DFT results

At the r2SCAN level, MgLaAlPb₂ intermetallic (P3m1) (remark: without LO-TO splitting) shows an ω_max(Γ) of 237 cm-1.
According to vdW-DF3-opt2, Zn₂SeS (P4̄m2) has a ΔH_mix relative to ZnS (F4̄3m) and ZnSe (F4̄3m) of 10.07 meV per atom.
According to HSE06, Ba₂TeO (P4/mmm) (remark: doubtful: it includes the strain energy of another functional's geometry) has a ΔH_mix relative to BaO (Fm3̄m) and BaTe (Fm3̄m) of 553.5 meV per atom.
Experimentally, GeO2 (rutile, P42/mnm) has a band gap of 4.68 eV. At the PBEsol level, GeO2 (I41/amd) shows a theoretical direct band gap of 2.918 eV.